Calculated properties

Zr6CrBi2 (space group P-62m) by r2SCAN with spin–orbit coupling -> magnetic anisotropy constant 0.21 MJ/m³, magnetic anisotropy energy 0.27 meV per magnetic atom
ScInTe3 (space group Cmc21), vacancy on the Sc sublattice by HSE06 hybrid DFT (remark: further charges may be stable) -> transition level above valence band (+1/-1) 0.43 eV, transition level below conduction band (+1/-1) 0.73 eV
MgIn4Ga (space group C2/m) by r2SCAN meta-GGA -> energy above hull 78 meV/atom
SrNi2(AsO4)2 (space group R-3), at 300 K by r2SCAN+U -> heat capacity weighted anharmonic linewidth percent of frequency 3.7
Y4MgIr (space group F-43m), 193Ir Mössbauer spectrum by r2SCAN meta-GGA -> quadrupole splitting (Ir) 4.48 mm/s, field gradient Vzz (Ir) 29.1 ×10²¹ V/m², field gradient's asymmetry (Ir) 0.00
Cs3Ac3PuS8 (space group R-3m) by r2SCAN+rVV10 -> calculated band gap with spin-orbit coupling 0.76 eV
Sr4Cu (space group I4/m) by r2SCAN meta-GGA -> plasma frequency 2.80 eV, rms Fermi velocity 3.90 ×10⁵ m/s, spin polarisation of current -5 %
NaSmSe2 (space group R-3m), native Sm interstitial by r2SCAN+rVV10 with HSE06 band edges (remark: further charges may be stable; 4f levels left out) -> transition level above valence band (+3/+2) 1.97 eV, transition level below conduction band (+3/+2) 0.57 eV
Ba4SrSn5O15 (space group P4/mmm), p-type conduction by HSE06 with spin–orbit coupling -> Seebeck coefficient at 600 K (doping 1e+18 per cm³) 779 μV/K, Seebeck coefficient at 600 K (doping 1e+19 per cm³) 581 μV/K, Seebeck coefficient at 600 K (doping 1e+20 per cm³) 384 μV/K, Seebeck coefficient at 600 K (doping 1e+21 per cm³) 200 μV/K
MgRh2Zn3 (space group P21/m) by r2SCAN meta-GGA -> energy above hull 23 meV/atom
Co3Cr3Te2O16 (space group Cm) by r2SCAN+U -> net moment 0.29 μB per atom
TaP(001)/RbI(100) by r2SCAN+rVV10 -> shortest distance across 3.52 Å, interface dipole 0.45 eV
Mg2CoIrGe2 (space group Ibam) by r2SCAN meta-GGA -> field gradient Vzz (Ir) 12.6 ×10²¹ V/m², field gradient's asymmetry (Ir) 0.15, quadrupole coupling size (Ir) 249 MHz, highest NQR line (Ir) 125 MHz
CsTlMoCl6 (space group P312) by r2SCAN with spin–orbit coupling -> magnetic anisotropy constant -0.18 MJ/m³, magnetic anisotropy energy -0.36 meV per magnetic atom
Ni4PdPt5 (space group Pmmm) by r2SCAN with spin–orbit coupling -> magnetic anisotropy constant 3.26 MJ/m³, magnetic anisotropy energy 0.69 meV per magnetic atom, magnetic anisotropy field 16 T, magnetic hardness parameter 4.01, bound on the energy product 51 kJ/m³
MgZr2Au2 (space group P4/mbm) by r2SCAN meta-GGA -> field gradient Vzz (Au) 17.6 ×10²¹ V/m², field gradient's asymmetry (Au) 0.51, quadrupole coupling size (Au) 233 MHz, highest NQR line (Au) 122 MHz
La4SiO8 (space group Pnma), native Si interstitial, in the growth that favours it most by r2SCAN with HSE06 band edges (remark: further charges may be stable) -> formation energy with Fermi level at valence band top (charge +1) -0.10 eV
Sc3PdAuIn3 (space group P-6), recoil-free γ-ray resonance absorption by gold-197 by r2SCAN meta-GGA -> quadrupole splitting (Au) 1.39 mm/s, field gradient Vzz (Au) 13.1 ×10²¹ V/m², field gradient's asymmetry (Au) 0.00
Er3Os (space group Pnma) by r2SCAN meta-GGA -> field gradient Vzz (Os) 13.7 ×10²¹ V/m², field gradient's asymmetry (Os) 0.19, quadrupole coupling size (Os) 284 MHz, highest NQR line (Os) 143 MHz
Pnnm FeSe2(001) on I41/a NbO2(100) by r2SCAN+rVV10 with HSE06 band edges -> valence offset (film less substrate) 0.42 eV, conduction offset (film less substrate) 0.46 eV
Zn2WO4 (space group C2/c), Nb incorporated on the W sublattice, in the growth that favours it most by r2SCAN with HSE06 band edges -> formation energy with Fermi level at valence band top (charge 0) 0.87 eV, formation energy with Fermi level at valence band top (charge -1) 0.89 eV
Ca5Sn2As (space group I4/mcm) by r2SCAN meta-GGA -> energy above hull 88 meV/atom, cohesive energy 3.34 eV/atom, density 3.58 g/cm³, formation energy with spin-orbit coupling -0.867 eV/atom
BaSc2Si3O10 (space group P21/m), negative charge carriers (e⁻) by HSE06 with spin–orbit coupling (remark: The electrons are so heavy that they may hop rather than move in bands, which the calculation assumes) -> highest power factor over relaxation time (300 K) 8.7 ×10¹⁰ W/(m K² s), highest power factor over relaxation time (600 K) 9.6 ×10¹⁰ W/(m K² s), highest power factor over relaxation time (900 K) 8.8 ×10¹⁰ W/(m K² s)
BaCaAg2Au2 (space group P-3m1) by r2SCAN meta-GGA -> quadrupole coupling size (Au) 238 MHz, highest NQR line (Au) 119 MHz